Calculated properties

Q: What does r²SCAN give for an In atom (with a share of the trapped electrons; neighbours O at 2.07, 2.30 and 2.56 Å; H at 2.07 Å; nearest metal In at 2.84 Å; 1.93 Å from the defect) at an O vacancy holding one H (charge -1; as H on metal; the missing O was bonded to 2 In and 1 Zn; nearest metals In at 1.9 Å, In at 2.0 Å, In at 2.6 Å, Ga at 3.2 Å and Ga at 3.3 Å) in amorphous InGaZnO4 (cooled at 270 K/ps) (remark: a learned potential made the glass; metals trap two of the electrons, and in HSE06 such forms are almost never as stable as charge +1; includes a lasting rearrangement of the glass)?
A: The increase in s-electron count within the atomic sphere relative to the same atom without the defect is 0.22.